Crystal & Symmetry & Case & Method & Remark & ⁹¹Zr quadrupole coupling constant CQ [MHz] & Spin density integrated over the atom's Voronoi cell [electrons] \\
\hline
monoclinic ZrO2 & P21/c & La on Zr's site next to Si on Zr's site, charge 0, spin 1/2, about C1 symmetry, nucleus: Zr with 7 O at 2.03 to 2.24 Å, 2.22 Å from the atom with the most spin & r2SCAN on HSE06 geometries & a lower, rearranged state exists & 30.0 & -0.009 \\
ordered Hf0.5Zr0.5O2 & Pc, no. 7 & N_O–Si_Hf complex, polar orthorhombic phase, Hf and Zr in alternate (001) planes, charge +2, spin 1/2, on the O site with 2 Hf and 2 Zr at a mean 2.19 Å, about C1 symmetry, nucleus: Zr with 6 O at 2.00 to 2.17 Å and 1 N at 2.39 Å, 2.39 Å from the atom with the most spin & r2SCAN on HSE06 geometries & - & 34.1 & -0.005 \\